compound & case & functional & remark & vertical distance between the outermost film cations and the electrode's surface plane [Å] & buckling of the interfacial electrode plane [Å] & total Bader charge in the interface-side half of the electrode slab [e/nm²] & average net charge on the film's outermost fluorine atoms from Bader analysis [e] & average net charge on the film's outermost oxygen atoms from Bader analysis [e] & largest outward offset of the film's F from its terminal cation layer [Å] \\
\hline
short-circuited TiN(111)/Pca2_1-ZrO$_{2}$(001)/TiN(111) heterostructure with each electrode terminated by its Ti plane & 8 cation planes thick, rock-salt TiN strained to fit the film, abrupt single-domain model, polarization counted from cubic fluorite, with 1/2 F added for each outermost cation at its top interface, polarized away from the top interface, at the interface that the polarization points away from & r²SCAN+rVV10 & not checked against measurements & 2.83 & 0.20 & 7.56 & -0.84 & -1.41 & 1.45 \\